{"compound": "YNiIn2", "space_group": "Cmcm, #63", "method": "r2SCAN+rVV10", "bandwidth of hyperbolic dispersion [eV]": 0.00, "chroma C*": 6, "CIELAB L*": 76.8, "red–green coordinate a*": -1, "b*": 6, "lowest of the three principal plasma energies [eV]": 3.21}